DFT results

## an O vacancy with added NH near the interface of amorphous La2O3 on amorphous SiO2, 0.5 Å into the amorphous La2O3 from interface 1
HSE06 results
remark: one site in one model; the passivant doesn't stay bonded at the defect; its depth differs with its charge
total spin magnetization in charge state -2: 0.00 μB

## a shorted capacitor of wurtzite Ga0.67Sc0.33N (0001) between Hf(0001) electrodes, 8 cation planes thick, ordered alloy with zigzag chains of the rarer cation, hcp Hf strained to fit the film, single domain, at the interface that the polarization points toward
r²SCAN+rVV10 results
remark: not checked against measurements; an interface reacted; the film reconstructed here
number of contacts per unit area between film Sc and electrode Hf atoms: 17.6 per nm²
minimum distance between Sc in the film and Hf in the electrode: 3.21 Å
average Sc(film)–Hf(electrode) bond length: 3.53 Å